SrO₂ (strontium dioxide) (Cmcm)
functional: HSE06 hybrid DFT
volumetric mass density: 3.793 g/cm³
mean nearest-neighbor separation: 1.826 angstrom
a: 5.126 angstrom
b-axis length: 8.330 angstrom
length of lattice vector c: 4.907 angstrom
mean bond length between the Sr site and its 8 nearest neighbours: 2.550 angstrom
lab value: SrO2 (I4/mmm): density 4.78 g/cm³

HfW2N3 (R32)
functional: r2SCAN meta-GGA
volumetric mass density: 15.31 g/cm³
mean nearest-neighbor separation: 2.205 angstrom
a: 5.066 angstrom
length of lattice vector c: 17.22 angstrom
mean bond length between the Hf site and its 6 nearest neighbours: 2.236 angstrom

AuSn (P6̄m2)
functional: r2SCAN meta-GGA
volumetric mass density: 10.82 g/cm³
mean nearest-neighbor separation: 2.901 angstrom
a: 4.243 angstrom
length of lattice vector c: 3.106 angstrom
mean bond length between the Sn site and its 8 nearest neighbours: 2.952 angstrom
lab value: AuSn (δ, NiAs type, P63/mmc): density 11.74 g/cm³

Cs₃NaTe (Pm3̄m)
functional: HSE06 hybrid DFT
volumetric mass density: 2.226 g/cm³
mean nearest-neighbor separation: 4.021 angstrom
a: 7.427 angstrom
mean bond length between the Te site and its 6 nearest neighbours: 3.714 angstrom

SbSeBr (P3m1)
functional: rev-vdW-DF2
volumetric mass density: 5.217 g/cm³
mean nearest-neighbor separation: 2.874 angstrom
a: 4.036 angstrom
length of lattice vector c: 6.333 angstrom
mean bond length between the Br site and its 3 nearest neighbours: 3.027 angstrom
lab value: SbSeBr (Pnma): density 5.57 g/cm³ (298 K, X-ray)

B3 beryllium sulphide, (110) plane strained biaxially by +1%
functional: HSE06 hybrid DFT
volumetric mass density: 2.350 g/cm³
mean nearest-neighbor separation: 2.106 angstrom
minimum distance from S to its nearest neighbors: 2.106 angstrom
d_max from S to its first coordination shell: 2.118 angstrom
perpendicular strain ε_⊥ along the (110) normal: -0.437 %
lab value: unstrained BeS (cubic, F-43m): density 2.36 g/cm³ (298 K)

AsCu₃S₄ (P4̄3m), uniaxially strained by +1% along [110]
functional: r2SCAN meta-GGA
volumetric mass density: 4.480 g/cm³
mean nearest-neighbor separation: 2.275 angstrom
minimum distance from As to its nearest neighbors: 2.296 angstrom
d_max from As to its first coordination shell: 2.306 angstrom
mean strain normal to the load axis: -0.316 %
lab value: unstrained AsCu3S4 (enargite, Pmn21): density 4.5 g/cm³ (specific gravity)

KOsF6 (R-3m)
functional: HSE06 hybrid DFT
volumetric mass density: 4.383 g/cm³
mean nearest-neighbor separation: 2.010 angstrom
a: 7.684 angstrom
length of lattice vector c: 7.631 angstrom

Al₂Bi₃Ga (Imm2)
functional: r2SCAN meta-GGA
volumetric mass density: 6.444 g/cm³
mean nearest-neighbor separation: 2.752 angstrom
a: 4.511 angstrom
b-axis length: 13.50 angstrom
length of lattice vector c: 6.350 angstrom
mean bond length between the Bi site and its 4 nearest neighbours: 2.756 angstrom

Y4S5Te (C2/m)
functional: r2SCAN meta-GGA
volumetric mass density: 3.857 g/cm³
mean nearest-neighbor separation: 2.705 angstrom
a: 17.29 angstrom
b-axis length: 4.045 angstrom
length of lattice vector c: 8.348 angstrom
β (conventional cell): 108.4 degrees

Li2Al2SSe3 (C2)
functional: r2SCAN meta-GGA
volumetric mass density: 3.135 g/cm³
mean nearest-neighbor separation: 2.362 angstrom
a: 12.02 angstrom
b-axis length: 5.826 angstrom
length of lattice vector c: 5.768 angstrom
β (conventional cell): 118.0 degrees

As₃Ga₄Sb (Amm2)
functional: r2SCAN meta-GGA
volumetric mass density: 5.357 g/cm³
mean nearest-neighbor separation: 2.477 angstrom
a: 4.099 angstrom
b-axis length: 8.192 angstrom
length of lattice vector c: 11.55 angstrom
mean bond length between the Ga site and its 4 nearest neighbours: 2.507 angstrom

Hf2TaReS4Se4 (C2/m)
functional: r²SCAN+D3(BJ)
volumetric mass density: 7.537 g/cm³
mean nearest-neighbor separation: 2.498 angstrom
a: 12.14 angstrom
b-axis length: 6.967 angstrom
length of lattice vector c: 8.550 angstrom
β (conventional cell): 134.6 degrees

Sr3CaAu2Sb2 (P-4m2)
functional: HSE06 hybrid DFT
volumetric mass density: 6.559 g/cm³
mean nearest-neighbor separation: 3.360 angstrom
a: 5.530 angstrom
length of lattice vector c: 7.786 angstrom
mean separation ⟨d⟩ between strontium and its 8 closest neighbors: 3.393 angstrom
mean separation ⟨d⟩ between calcium and its 8 closest neighbors: 3.348 angstrom

Hg₄Se₃Te (R3̄m)
functional: r2SCAN meta-GGA
volumetric mass density: 9.789 g/cm³
mean nearest-neighbor separation: 2.886 angstrom
a: 4.109 angstrom
length of lattice vector c: 40.61 angstrom
mean bond length between the Hg site and its 6 nearest neighbours: 2.915 angstrom

Ta2TiNi6Al3 (Immm)
functional: r2SCAN meta-GGA
volumetric mass density: 9.043 g/cm³
mean nearest-neighbor separation: 2.553 angstrom
a: 4.183 angstrom
b-axis length: 5.892 angstrom
length of lattice vector c: 12.56 angstrom
mean separation ⟨d⟩ between titanium and its 8 closest neighbors: 2.559 angstrom

Al₃Ru₂Zn (Cmmm)
functional: r2SCAN meta-GGA
volumetric mass density: 7.122 g/cm³
mean nearest-neighbor separation: 2.560 angstrom
a: 4.174 angstrom
b-axis length: 12.66 angstrom
length of lattice vector c: 3.074 angstrom
mean bond length between the Zn site and its 14 nearest neighbours: 2.785 angstrom

Ba₃Bi₄Cu₂Mg₂ (P3̄m1)
functional: HSE06 hybrid DFT
volumetric mass density: 6.632 g/cm³
mean nearest-neighbor separation: 3.053 angstrom
a: 4.806 angstrom
length of lattice vector c: 17.82 angstrom
average distance from the Bi site to its first coordination shell: 2.870 angstrom

GaSb₃SeTe₅ (Pm)
functional: r²SCAN+D3(BJ)
volumetric mass density: 6.226 g/cm³
mean nearest-neighbor separation: 2.850 angstrom
a: 7.285 angstrom
b-axis length: 4.139 angstrom
length of lattice vector c: 10.38 angstrom
β (conventional cell): 101.1 degrees

SbF₃ (antimony(III) fluoride) (Cmcm)
functional: HSE06+D3
volumetric mass density: 5.049 g/cm³
mean nearest-neighbor separation: 2.080 angstrom
a: 3.567 angstrom
b-axis length: 8.582 angstrom
length of lattice vector c: 7.681 angstrom
mean bond length between the Sb site and its 9 nearest neighbours: 2.483 angstrom
lab value: SbF3 (orthorhombic, Ama2): density 4.379 g/cm³ (294 K)

AlAsPTl (P4̄m2)
functional: r2SCAN meta-GGA
volumetric mass density: 5.605 g/cm³
mean nearest-neighbor separation: 2.480 angstrom
a: 4.125 angstrom
length of lattice vector c: 11.74 angstrom
mean bond length between the Tl site and its 4 nearest neighbours: 2.634 angstrom

CSiTi₃ (Pm3̄m)
functional: r2SCAN meta-GGA
volumetric mass density: 4.383 g/cm³
mean nearest-neighbor separation: 2.227 angstrom
a: 4.113 angstrom
mean bond length between the Si site and its 12 nearest neighbours: 2.909 angstrom

CuGa3P2S2 (P-4m2)
functional: r2SCAN meta-GGA
volumetric mass density: 4.258 g/cm³
mean nearest-neighbor separation: 2.322 angstrom
a: 3.805 angstrom
length of lattice vector c: 10.74 angstrom
mean bond length between the Ga site and its 4 nearest neighbours: 2.339 angstrom

HfTiSn (I4mm)
functional: r2SCAN meta-GGA
volumetric mass density: 9.553 g/cm³
mean nearest-neighbor separation: 2.940 angstrom
a: 3.564 angstrom
length of lattice vector c: 9.443 angstrom
mean bond length between the Ti site and its 10 nearest neighbours: 2.997 angstrom

TiNi2 (Fd-3m), -1.6% uniaxial strain along [001]
functional: r2SCAN meta-GGA
volumetric mass density: 7.522 g/cm³
mean nearest-neighbor separation: 2.465 angstrom
minimum distance from Ni to its nearest neighbors: 2.337 angstrom
d_max from Ni to its first coordination shell: 2.362 angstrom
mean strain normal to the load axis: 0.522 %

Cu₂LuO₂ScTe₂ (P4mm)
functional: HSE06 hybrid DFT
volumetric mass density: 7.513 g/cm³
mean nearest-neighbor separation: 2.403 angstrom
a: 3.864 angstrom
length of lattice vector c: 9.387 angstrom
mean bond length between the Te site and its 4 nearest neighbours: 2.663 angstrom

Br₂ClCu₂HgI (P1)
functional: HSE06 hybrid DFT
volumetric mass density: 5.231 g/cm³
mean nearest-neighbor separation: 2.464 angstrom
a: 5.897 angstrom
b-axis length: 6.005 angstrom
length of lattice vector c: 7.027 angstrom
mean separation ⟨d⟩ between bromine and its 3 closest neighbors: 2.558 angstrom

C₄MoTa₂Zr (Pmmm)
functional: r2SCAN meta-GGA
volumetric mass density: 10.94 g/cm³
mean nearest-neighbor separation: 2.219 angstrom
a: 3.170 angstrom
b-axis length: 4.503 angstrom
length of lattice vector c: 6.351 angstrom
mean bond length between the Ta site and its 6 nearest neighbours: 2.246 angstrom

Na2HgTe2 (P21/m)
functional: GGA-PBEsol
volumetric mass density: 6.048 g/cm³
mean nearest-neighbor separation: 3.028 angstrom
a: 6.279 angstrom
b-axis length: 3.214 angstrom
length of lattice vector c: 13.82 angstrom
β (conventional cell): 98.82 degrees

BaSr3H4P4 (Imm2)
functional: r2SCAN meta-GGA
volumetric mass density: 3.153 g/cm³
mean nearest-neighbor separation: 1.838 angstrom
a: 6.289 angstrom
b-axis length: 12.76 angstrom
length of lattice vector c: 6.930 angstrom
average distance from the P site to its first coordination shell: 1.427 angstrom

Ga4PAs2Sb (I-42m)
functional: r2SCAN meta-GGA
volumetric mass density: 5.145 g/cm³
mean nearest-neighbor separation: 2.428 angstrom
a: 5.734 angstrom
length of lattice vector c: 11.42 angstrom
mean bond length between the Ga site and its 4 nearest neighbours: 2.482 angstrom

AgAlSe₄Sn (I4̄)
functional: r2SCAN meta-GGA
volumetric mass density: 4.920 g/cm³
mean nearest-neighbor separation: 2.463 angstrom
a: 5.982 angstrom
length of lattice vector c: 10.74 angstrom
mean bond length between the Se site and its 3 nearest neighbours: 2.541 angstrom